First-principles data

NaYSSe (space group R3m) (+4.5% shear strain between [0001] and [1-100]) was studied in DD-r2SCANH, where its calculated bandgap equals 3.4 eV.
MnTaMoIr (space group F-43m, #216) was studied in DFT-PBEsol, where its density of states within about 0.4 eV of the Fermi energy equals 0.746 states/eV per atom, its electron spin polarization in an energy window around EF equals 47.61 %, its largest on-site spin moment equals 2.910 μB, its magnetocrystalline anisotropy energy (positive for an easy axis) equals 0.000 meV/atom, its MAE density (easy axis if positive) equals 0.000 MJ/m³ and its orbital contribution to the magnetic moment of the most magnetic element equals 0.077 μB.
Within DFT-PBEsol, NiAs-type AlAs (space group P63/mmc) (+1% uniaxial strain along [0001]) is found to have a density of states within about 0.2 eV of the Fermi energy of 0.225 states/eV per atom, an average Fermi velocity of 6.260 10⁵ m/s, an E(ε) − E(0) of 0.351 meV/atom and a uniaxial stress (tension positive) of 1.018 GPa.
CuC2N3 (space group Cmcm, #63) (+2% uniaxial strain along [001]) was studied in HSE06+D3, where its atomic volume equals 15 Å³ per atom.
HgCd2Te3 (space group Imm2, #44) was studied in DFT-PBEsol, where its atomic volume equals 34 Å³ per atom.
CsRb2MnO4 (space group I-42m, #121) was studied in DFT (LDA), where its calculated bandgap equals 1.0 eV.
Within hybrid DFT (HSE06), Sc4Ag2CuAl (space group R-3m, #166) (remark: doubtful: differences from other cells or methods may come from unequal k-meshes, smearings or other settings) is found to have a polycrystalline shear modulus in the Voigt-Reuss-Hill approximation of 41.42 GPa, an aggregate Young's modulus Y (VRH) of 106.9 GPa, an elastic constant C11 of 150.1 GPa, an elastic constant C12 of 61.55 GPa, an elastic constant C13 of 43.68 GPa and an elastic constant C33 of 164.7 GPa.
Within r2SCAN+rVV10, Zn3Al2S5Se (space group R3, #146) (+3% biaxial strain in the (0001) plane) is found to have a calculated Eg^dir of 2.544 eV.
CoCu (space group P-3m1, #164) (at 15 GPa) was studied in DFT-PBEsol, where its density of states within about 0.2 eV of the Fermi energy equals 0.725 states/eV per atom, its electron spin polarization in an energy window around EF equals -53.85 %, its largest on-site spin moment equals 1.562 μB, its magnetocrystalline anisotropy energy (positive for an easy axis) equals 0.020 meV/atom, its MAE density (easy axis if positive) equals 0.323 MJ/m³ and its orbital contribution to the magnetic moment of the most magnetic element equals 0.063 μB.
Within DFT (r2SCAN), TlNbO4 (space group P2/c) is found to have an atomic volume of 13 Å³ per atom.
Within vdW-DF-C09, LuGaO3 (space group Pm-3m, #221) is found to have an elastic constant C44 of 97.08 GPa, a Poisson's ratio from the Hill-averaged bulk and shear moduli of 0.272, a longitudinal wave speed cL in a polycrystal of 6.170 km/s, a transverse sound velocity vt of the polycrystalline aggregate of 3.455 km/s and a θD from elastic constants of 516.5 K.
Ni5GaP (space group P4/mmm, #123) (+0.8% biaxial strain in the (100) plane) was studied in hybrid DFT (HSE06), where its atomic volume equals 11 Å³ per atom.
Mn2Fe3Al (space group P4/mmm, #123) was studied in PET-OMat-S (machine-learned potential), where its polycrystalline shear modulus in the Voigt-Reuss-Hill approximation equals 102.1 GPa, its aggregate Young's modulus Y (VRH) equals 262.9 GPa, its elastic constant C11 equals 284.7 GPa, its elastic constant C12 equals 158.4 GPa, its elastic constant C13 equals 169.9 GPa and its elastic constant C33 equals 288.4 GPa.
Within DFT (r2SCAN), Cu7Fe (space group I4/mmm, #139) is found to have a density of states within about 0.4 eV of the Fermi energy of 0.543 states/eV per atom and a largest on-site spin moment of 2.962 μB.
Within rVV10, C8H10INO (space group P-1, #2) is found to have a polycrystalline shear modulus in the Voigt-Reuss-Hill approximation of 6.49 GPa, an aggregate Young's modulus Y (VRH) of 17.24 GPa and a Poisson's ratio from the Hill-averaged bulk and shear moduli of 0.328.
Ca3HgO (space group Pm-3m, #221) was studied in PET-OMat-S (machine-learned potential), where its polycrystalline shear modulus in the Voigt-Reuss-Hill approximation equals 26.39 GPa, its aggregate Young's modulus Y (VRH) equals 67.19 GPa, its elastic constant C11 equals 69.64 GPa, its elastic constant C12 equals 39.27 GPa, its elastic constant C44 equals 38.19 GPa and its Poisson's ratio from the Hill-averaged bulk and shear moduli equals 0.273.